Simulation summary

[r2SCAN] EuCu (space group P63/mmc): isotropic aggregate VS = 1.471 km s⁻¹, θD from elastic constants = 162.7 K
[HSE06] UCuGe (space group P6̄m2): calculated band-gap energy = 0.00 eV
[HSE06] CaB2Se4 (space group Cccm) (remark: doubtful: it includes the strain energy of another functional's geometry): E_form = -0.75 eV per atom
[WC] SrSnZr₂O₆ (space group R3), at 4 GPa: calculated minimum vertical band gap = 2.958 eV